{"compound": "hydroxylated (101) face of α-cristobalite SiO2 with 4.9 OH nm⁻² present as single silanols", "system": "band of the rock of CH3 bonded to Si (the highest in wavenumber of 3 such; 3 modes per cell) at the reacting site before the step O-SiMe3* + GaMe3 → O-GaMe2* + SiMe4 (earlier: SiMe3(NMe2) binds at O-H and loses NMe2 as HNMe2), A_cell = 1.6 nm²", "method": "PBEsol", "remark": "not checked against measurements; rough, from few k-points", "per-cell infrared absorption intensity summed over x and y in the surface plane [km/mol]": 370}